La2Ru3CoAl4 (#115)
functional: HSE12s
calculated band-gap energy: 0.00 eV

Au2InPd7Sn2 (#8), under 5 GPa pressure
functional: HSE06
calculated band-gap energy: 0.00 eV

PdIn (C2/m)
functional: PBEsol
calculated band-gap energy: 0.00 eV
experiment: PdIn (B2, Pm-3m): band gap = 0 eV (a metal, no gap)

Ge2ZrF8 (C2/m), +0.5% uniaxial strain along [010]
functional: optB88-vdW
calculated band-gap energy: 4.28 eV